DFT results

BaAgZn2 [R3m] by r2SCAN → E$_{form}$ -0.21 eV/atom
AuTi$_{2}$B$_{2}$ [Cmmm] by rev-vdW-DF2 (remark: doubtful: it includes the strain energy of another functional's geometry) → E$_{form}$ -0.77 eV/atom
Pt$_{2}$NbMg [P4/mmm] by r²SCAN-L → E$_{form}$ -0.75 eV/atom
VNiIrPt [Pmmm] by r2SCAN (remark: doubtful) → E$_{form}$ -0.41 eV/atom